Calculated properties

Compound; Symmetry; Case; Functional; Remark; Result
OH-terminated m-ZrO₂(-111) (4.5 bridging OH nm⁻²); -; "surface O atom (bonded to H and 2 Zr, and to Si of the adsorbate; 0.2 Å above the adsorbate-free surface's top heavy atom) beside intact adsorbed trisilylamine, θ = 0.75 nm⁻²"; r2SCAN on r2SCAN+rVV10 geometries; -; "atoms-in-molecules (AIM) charge on O in the ground state -1.41 e; net Bader charge of the core-ionized oxygen atom, core-hole charge included -0.87 e"
monoclinic hafnium(IV) oxide; P2₁/c; Ba_Hf–Ti_Hf center, charge -2, atom: O with 1 Ti at 1.76 Å, 1 Hf at 2.11 Å and 1 Ba at 2.43 Å, 1.8 Å from the defect; r²SCAN; -; "QTAIM atomic charge of O in the ground state -1.17 e; Δq_Bader(O) relative to the pristine bulk 0.12 e"
(0001) face of AlN with three quarters of its outermost aluminum atoms bound to OH and the remainder to H₂O; -; "surface O atom (bonded to H and Al; accepting an H bond from O; level with the adsorbate-free surface's top heavy atom) beside intact adsorbed AlCl3, θ = 1.00 nm⁻²"; r2SCAN on r2SCAN+rVV10 geometries; "the slab has an unscreened polarization field; the surface is metastable, as it has a lower form; a bond of the surface opens"; "atoms-in-molecules (AIM) charge on O in the ground state -1.44 e; net Bader charge of the core-ionized oxygen atom, core-hole charge included -0.84 e"
hexagonal lanthanum sesquioxide; -; Hf_La–N_O center, defect charge -2, O site with CN = 4, host d(O–La) = 2.37–2.45 Å; r²SCAN; -; "Bader effective charge of an individual O atom at a distance of 2.3 Å from the defect center -1.36 e; average Bader charge of 2 O atoms 2.6 Å from the defect center -1.37 e; Bader effective charge of an individual La atom at a distance of 3.0 Å from the defect center 1.84 e; Bader effective charge of an individual O atom at a distance of 3.0 Å from the defect center -1.44 e; average Bader charge of 2 O atoms 3.1 Å from the defect center -1.41 e; average Bader charge of 2 La atoms 3.2 Å from the defect center 1.83 e"
h-boron nitride; -; N_B–O_N center, at the measured lattice, charge +1, atom: O with 2 B at 1.38 Å, part of the defect; r²SCAN; -; QTAIM atomic charge of O in the ground state -1.56 e
cubic Y2O3; Ia-3; F on O's site next to N on O's site, charge 0; r²SCAN; -; "Bader effective charge of an individual O atom at a distance of 5.3 Å from the defect center -1.46 e; Bader effective charge of an individual O atom at a distance of 5.5 Å from the defect center -1.46 e"
hydroxylated α-Al₂O₃(0001) termination with 15.3 μ-OH/nm²; -; "surface O atom (bonded to H and Al, and to Al of the adsorbate; 0.2 Å above the adsorbate-free surface's top heavy atom) beside the adsorbed product of the step O-AlMeCl* + O3 → O-AlCl(CH2-OOOH)* (earlier: AlMe2Cl monomer binds at O-H and loses Me as CH4), θ = 0.73 nm⁻²"; r2SCAN on r2SCAN+rVV10 geometries; the product may have lower forms; "atoms-in-molecules (AIM) charge on O in the ground state -1.54 e; net Bader charge of the core-ionized oxygen atom, core-hole charge included -0.95 e"
magnesium monoxide; Fm-3m; Li_Mg–Sc_Mg center, charge 0, atom: O with 1 Sc at 2.06 Å, 4 Mg at 2.07 to 2.12 Å and 1 Li at 2.24 Å, 2.1 Å from the defect; r²SCAN; -; "QTAIM atomic charge of O in the ground state -1.58 e; Δq_Bader(O) relative to the pristine bulk 0.09 e"
titanium(III) nitride; Fm-3m; decohesion at a (100) layer of oxygen atoms substituting for nitrogen, 2.79 O/nm² (1 per 4 in-plane primitive cells), charge-neutral cell, cleavage between planes 2.12 Å apart, Ti and N outermost on both faces, O in the intact crystal before cleaving; r²SCAN; -; "q_Bader(O) -1.45 e; shortest O-Ti interatomic distance 2.21 Å; length increase ΔL perpendicular to the sheet 0.04 Å"
bare Pd(111); -; "O atom (in C5MoO5; bonded to C and Mo) of reacted Mo(CO)6 (split into C5MoO5 (on Pd) and CO (on Pd)), coverage 0.95 per nm²"; r2SCAN on r2SCAN+rVV10 geometries; other products may be lower; "atoms-in-molecules (AIM) charge on O in the ground state -1.16 e; net Bader charge of the core-ionized oxygen atom, core-hole charge included -0.75 e; screening electrons gained by the adsorbate with the core hole (Bader count, which overstates charge transfer) 0.95"
non-crystalline Ta₂O₅ carrying 4.7 OH per nm² of surface; -; "surface O atom (bonded to 2 Ta, and to Hf of the adsorbate; 1.7 Å below the adsorbate-free surface's top heavy atom) beside the adsorbed product of the step O-Hf(NEtMe)3* + H2O → O-Hf(NEtMe)2(OH)* + HNEtMe (earlier: Hf(NEtMe)4 binds at O-H and loses NEtMe as HNEtMe), θ = 0.79 nm⁻²"; r2SCAN on r2SCAN+rVV10 geometries; "one small patch, and a learned potential made the glass; the surface is metastable, as it has a lower form; the product may have lower forms"; "atoms-in-molecules (AIM) charge on O in the ground state -1.28 e; net Bader charge of the core-ionized oxygen atom, core-hole charge included -0.79 e"
SiO₂(0001) (α-quartz, 9.7 geminal silanols/nm²); -; "surface O atom (bonded to H and Si, and to Ga of the adsorbate; donating an H bond to O; 0.1 Å below the adsorbate-free surface's top heavy atom) beside intact adsorbed GaCl3, θ = 0.70 nm⁻²"; r2SCAN on r2SCAN+rVV10 geometries; -; "atoms-in-molecules (AIM) charge on O in the ground state -1.48 e; net Bader charge of the core-ionized oxygen atom, core-hole charge included -0.89 e"
ordered Hf₀.₅Zr₀.₅O₂; Pc; La_Hf–N_O center, polar orthorhombic phase, Hf and Zr in alternate (001) planes, charge 0, on the O site with 2 Hf at 2.12 to 2.24 Å and 2 Zr at 2.15 to 2.26 Å, atom: O with 2 Zr at 2.12 to 2.25 Å, 1 Hf at 2.16 Å and 1 La at 2.44 Å, 2.4 Å from the defect; r²SCAN; -; "QTAIM atomic charge of O in the ground state -1.35 e; Δq_Bader(O) relative to the pristine bulk -0.01 e"
bare β-Si3N4(0001); -; "O atom (bonded to C; O-C 1.13 Å) of intact adsorbed Mo(CO)6, coverage 0.67 per nm²"; r2SCAN on r2SCAN+rVV10 geometries; "the surface is metastable, as it has a lower form; at best metastable, as a reacted form is lower"; atoms-in-molecules (AIM) charge on O in the ground state -1.10 e
Ti₂AlN; P6₃/mmc; one O atom captured by the Ti monovacancy, O coordination: 3 Al + 1 Ti; r²SCAN; -; "q_Bader(O) -1.76 e; V_Bader(O) 13.6 Å^3"
metal-insulator-metal stack of monoclinic (010) HfO₂ with (001) TiN electrodes and an additional oxygen dose of 7.5 × 10¹⁴ atoms/cm²; -; "O atom (bonded to 1 Ti at 1.98 Å and 2 Hf at 2.12 Å; 2.4 Å from the defect's centre; 1.9 Å into the monoclinic HfO2(010) from the electrode's outer plane) at an O vacancy (4.1 Å into the monoclinic HfO2(010) from the electrode's outer plane) in a stack"; r²SCAN; "one small model of the interface; includes a wider rearrangement of the stack; atoms move off their sites; the defect has rebonded away from its first site; a lower structure may be missing"; "oxygen net charge from Bader partitioning of the ground-state density -1.34 e; electron gain Δn at the core-hole site (bands within ~1 eV of E_F) 0.00"